Computed values

G0W0@r2SCAN + r2SCAN relaxation energies gives a gold atom occupying an aluminum lattice site in Al₇BN₈ in No. 8 (chemically ordered alloy, 4b site, 4 N neighbors, mean bond length 1.90 Å) (remark: spin-orbit coupling matters here, and is left out; less sure for a partly filled d or f shell; the host's gap may be too narrow; not converged with the cell's size; not checked against measurements) a (+/2+) double donor level above the valence band of 0.56 eV and a (0/+) donor level above the valence band of 1.79 eV.